Computed values

crystal; space group; system; method; result
tetragonal Ca2Cu4PtGe3; P-4m2; -; r²SCAN+SOC; average DOS within approximately ±0.4 eV of the Fermi level 0.376 states/eV per atom
Pt3Ag4; R3; -; HSE06; average DOS within approximately ±0.4 eV of the Fermi level 0.412 states/eV per atom
NiAu5Cu6; Cmmm; neutral Au vacancy (site 1 of 3), 36-atom cell; PBEsol; average DOS within approximately ±0.4 eV of the Fermi level 0.368 states/eV per atom
SrMg9Y2; R-3m; neutral Mg-on-Y antisite, 48-atom cell; AM05; average DOS within approximately ±0.4 eV of the Fermi level 0.787 states/eV per atom
ZrPt3S2Se6; P3m1; neutral Li interstitial, 36-atom cell; rev-vdW-DF2; average DOS within approximately ±0.4 eV of the Fermi level 0.282 states/eV per atom
orthorhombic Cr2MoCo5; Cmmm; -; PBEsol; "average DOS within approximately ±0.4 eV of the Fermi level 1.312 states/eV per atom; Voigt–Reuss–Hill shear modulus 137.0 GPa; VRH-averaged elastic modulus E 354.3 GPa; ω_max(Γ) of the simulation cell 291.0 cm^-1; νH 0.293; isotropic aggregate VP 7.037 km/s"
monoclinic CuSn2Sb3; Cc; -; r²SCAN+SOC; average DOS within approximately ±0.4 eV of the Fermi level 0.122 states/eV per atom
CoNi2Sn4; R-3m; Zn substituting for Ni, 1 in 8; PBEsol; average DOS within approximately ±0.4 eV of the Fermi level 0.538 states/eV per atom
orthorhombic Ti3CAs; Cmcm; -; r²SCAN; average DOS within approximately ±0.4 eV of the Fermi level 0.471 states/eV per atom
trigonal Ag4Cu5; P3m1; Au_Ag center (site 3 of 4), x_Au = 25%; rev-vdW-DF2; average DOS within approximately ±0.4 eV of the Fermi level 0.296 states/eV per atom
Hf6NiPd5Ga6; P3; far pair; rev-vdW-DF2; average DOS within approximately ±0.4 eV of the Fermi level 0.419 states/eV per atom
hexagonal Zr5NiSb3; P63/mcm; Co_Ni center, x_Co = 16.7%; r²SCAN+SOC; average DOS within approximately ±0.4 eV of the Fermi level 0.641 states/eV per atom
monoclinic Ta9Zn2Pd25; Cm; dopants close together; PBEsol; "average DOS within approximately ±0.4 eV of the Fermi level 0.447 states/eV per atom; E(pair) − E(isolated defects) 0.458 eV"
trigonal Mg3Y3PtGa2; P31m; neutral V_Y center, 27-site supercell; PBEsol; average DOS within approximately ±0.4 eV of the Fermi level 0.772 states/eV per atom
orthorhombic MgYCu; Pbcm; -; SG4; average DOS within approximately ±0.4 eV of the Fermi level 0.706 states/eV per atom
tetragonal WMo6; I4/mmm; Nb_Mo center (site 3 of 3), x_Nb = 16.7%; HSE06; average DOS within approximately ±0.4 eV of the Fermi level 0.376 states/eV per atom